Calculated properties

Compound	Case	Method	Remark	net growth per cycle (GPC) of Pt at 400 °C [atoms/nm²]
thermal ALD of Pt on Pt(111) from Pt(CH2CHCH2)2, then H2O2	doses: 10 Pa for 2 s then 100 Pa for 10 s, with 5 s purges	a mean-field microkinetic model on RPBE//rev-vdW-DF2 (worse than guessing on published processes)	this model missed its lab check; the precursor already loosens a ligand as it lands; the model has no sink for the precursor's carbon, so any that stays limits growth; saturation is unsure, as dense layers rebuild the surface; etching; that may be false, as this functional puts deposition too far uphill; etching may be this functional's error	-0.18